MACE-MPA-0 (machine-learned potential) predicts that Pd3Fe2Co (space group Cm) has a Hill shear modulus of 60.28 GPa, a VRH Young's modulus of 160.4 GPa, a Poisson's ratio from the Hill-averaged bulk and shear moduli of 0.331, a longitudinal wave velocity of the polycrystalline aggregate of 4.934 km/s, a transverse wave speed cT in a polycrystalline solid of 2.483 km/s and a Debye temperature from elastic constants of 345.1 K.
r2SCAN meta-GGA predicts that Si3C2Ge (space group Cm) (+0.75% biaxial strain in the (001) plane) has a density of states N(E) averaged over approximately EF ± 0.4 eV of 0.126 states/eV per atom.
rigid-ion Morse (force field) predicts that ordered Sn0.5Si0.5O2 (space group P321, No. 150) has a mean atomic volume of 20.6 A^3/atom.
SevenNet-0 (machine-learned potential) predicts that ordered Hf3Al0.5Ga0.5N (space group Amm2, No. 38) has a bulk modulus K of 136 GPa.